First-principles data

- CH$_{3}$CH(CH$_{3}$)NH$_{2}$/Ni$_{2}$Al$_{3}$(10$\bar{1}$1) (Al-terminated): detailed balance with unit sticking on optB88-vdW//rev-vdW-DF2 (remark: the same calculation in rev-vdW-DF2 missed its lab check on binding energies) log10 of the desorption rate constant in s⁻¹ (200 °C) 3.0, log10 of the desorption rate constant in s⁻¹ (300 °C) 5.4, log10 of the desorption rate constant in s⁻¹ (400 °C) 7.0
- CH$_{2}$CNH/RuAl(110) with mixed Al/Ru termination: detailed balance with unit sticking on r2SCAN+rVV10//rev-vdW-DF2 (remark: the same calculation in rev-vdW-DF2 missed its lab check on binding energies; the slab's lower magnetic state isn't used) log10 of the desorption rate constant in s⁻¹ (200 °C) -11.2, log10 of the desorption rate constant in s⁻¹ (300 °C) -6.1, log10 of the desorption rate constant in s⁻¹ (400 °C) -2.5
- BF3 adsorbed on Pt(111): detailed balance with unit sticking on r2SCAN+rVV10//rev-vdW-DF2 (remark: the same calculation in rev-vdW-DF2 missed its lab check on binding energies) log10 of the desorption rate constant in s⁻¹ (200 °C) 11.5, log10 of the desorption rate constant in s⁻¹ (300 °C) 11.9, log10 of the desorption rate constant in s⁻¹ (400 °C) 12.2
- SiI$_{3}$OCH$_{3}$ adsorbed on Si-terminated ZrSi$_{2}$(021) (c < a < b): detailed balance with unit sticking on optB88-vdW//rev-vdW-DF2 (remark: the same calculation in rev-vdW-DF2 missed its lab check on binding energies) log10 of the desorption rate constant in s⁻¹ (200 °C) 8.3, log10 of the desorption rate constant in s⁻¹ (300 °C) 9.9, log10 of the desorption rate constant in s⁻¹ (400 °C) 11.0
- CH$_{3}$N(CH$_{3}$)CH$_{2}$C(CH$_{3}$)O on the θ-CuAl$_{2}$(101) surface terminated by Al and Cu: detailed balance with unit sticking on r2SCAN+rVV10//rev-vdW-DF2 (remark: the same calculation in rev-vdW-DF2 missed its lab check on binding energies) log10 of the desorption rate constant in s⁻¹ (200 °C) -4.5, log10 of the desorption rate constant in s⁻¹ (300 °C) -0.2, log10 of the desorption rate constant in s⁻¹ (400 °C) 2.8
- NO adsorbed on the Ir(100) surface: detailed balance with unit sticking on r2SCAN+rVV10//rev-vdW-DF2 (remark: the same calculation in rev-vdW-DF2 missed its lab check on binding energies) log10 of the desorption rate constant in s⁻¹ (200 °C) -10.9, log10 of the desorption rate constant in s⁻¹ (300 °C) -6.2, log10 of the desorption rate constant in s⁻¹ (400 °C) -2.8
- HCOOH adsorbed on the Rh(100) surface: detailed balance with unit sticking on rev-vdW-DF2 (remark: this method missed its lab check on binding energies) log10 of the desorption rate constant in s⁻¹ (200 °C) 8.2, log10 of the desorption rate constant in s⁻¹ (300 °C) 9.5, log10 of the desorption rate constant in s⁻¹ (400 °C) 10.4
- MoBr$_{3}$ on Si-terminated h-MoSi$_{2}$(10$\bar{1}$1): detailed balance with unit sticking on RPBE//rev-vdW-DF2 (remark: the same calculation in rev-vdW-DF2 missed its lab check on binding energies; the surface itself rearranges; some starts fell apart, so it may be short-lived) log10 of the desorption rate constant in s⁻¹ (200 °C) -5.0, log10 of the desorption rate constant in s⁻¹ (300 °C) -0.9, log10 of the desorption rate constant in s⁻¹ (400 °C) 2.0